Crystal & Space group & Functional & Energy of formation [eV per atom] \\
\hline
NaLi3Au2In2 & P-4m2 & r2SCAN & -0.45 \\
Br2 Cl1 Ga1 O6 & C2, no. 5 & r2SCAN & -0.20 \\
I17 Li10 Sc3 Te1 & I-4c2, no. 120 & r2SCAN & -1.38 \\
Ta2CrRu & Fm-3m & r2SCAN & -0.27 \\
Hf1 S2 & Pa-3, no. 205 & r2SCAN+rVV10 & -1.55 \\
Ca2MgPt3 & R-3m & r2SCAN & -0.97 \\
As1 Sb1 Sn4 Te4 & R-3m, no. 166 & r2SCAN & -0.16 \\
Al1 Cu1 Sc2 & Fm-3m, no. 225 & r2SCAN+rVV10 & -0.35 \\
In1 Na2 Pd3 & R-3m, no. 166 & r2SCAN & -0.37 \\
C2 Na2 Pd1 & P-3m1, no. 164 & r2SCAN+rVV10 & 0.00 \\
Al1 La1 Li2 & Fm-3m, no. 225 & r2SCAN & -0.21 \\
Ga2Sb2Te5 & R3m & r2SCAN+rVV10 & -0.24 \\
RbAsH2 & Pc & r2SCAN & -0.30 \\
RbIn4IBr4 & P4 & r2SCAN+rVV10 & -0.90 \\
Bi2 Pt1 Se2 & R-3m, no. 166 & r2SCAN+D3 & -0.15 \\
Ba1 Be2 Si2 Sr1 & P-3m1, no. 164 & r2SCAN & -0.28 \\
I4 K2 Sn1 & C2/m, no. 12 & r2SCAN+rVV10 & -1.16 \\
Al1 F6 Hg1 Li1 & P-31c, no. 163 & r2SCAN & -2.97 \\
ordered Ge$_{0.75}$Si$_{0.25}$O$_{2}$ & Cmmm, no. 65 & HSE06 & -1.95 \\
S2 Sb1 Tl1 & P2/c, no. 13 & r2SCAN+rVV10 & -0.39 \\
H1 Nb3 Rh1 & P4$_{2}$/mmc, no. 131 & r2SCAN+rVV10 & -0.26 \\
Cd1 Ge1 Mg1 Se4 & I-4, no. 82 & r2SCAN & -0.75 \\
CaTe2Br & C2 & r2SCAN+rVV10 & -1.23 \\
Cu2 O4 Si1 Zn1 & C222, no. 21 & HSE06 & -1.63 \\
Ag1 Bi1 Sr1 & P6$_{3}$/mmc, no. 194 & r2SCAN & -0.72 \\
Ac2 S3 Sr1 Te3 & Pmmn, no. 59 & r2SCAN+rVV10 & -1.90 \\
Ag1 Ca2 Si3 & Fmmm, no. 69 & r2SCAN & -0.52 \\
Al2 Pd1 Tc2 & I4/mmm, no. 139 & PBE & -0.58 \\
Cu1 F2 O3 Re1 & P2$_{1}$/m, no. 11 & r2SCAN & -1.76 \\
B1 Ba2 F2 Li1 O3 & P-42$_{1}$m, no. 113 & r2SCAN & -3.24 \\
Bi1 Pt1 Th1 & F-43m, no. 216 & PBE & -0.84 \\
LaNiAs & P-6m2 & PBE & -1.06 \\